First-principles data

When orthorhombic zirconium titanium sulfide (ZrTi$_2$S) (space group Cmcm) is calculated with DFT (PBEsol), the average volume per atom is 16 Å^3/atom.
We ran r2SCAN meta-GGA on tetragonal Ti$_2$CN (space group P4/mmm) and found that its average volume per atom is 10 Å^3/atom.
We ran r2SCAN meta-GGA on tetragonal Ba$_2$HBr$_2$F (space group P4/nmm) and found that its average volume per atom is 26 Å^3/atom.
When cubic ordered GaSb$_{0.25}$As$_{0.75}$ (space group P$\bar{4}$3m) is calculated with r2SCAN meta-GGA, the average volume per atom is 24 Å^3/atom.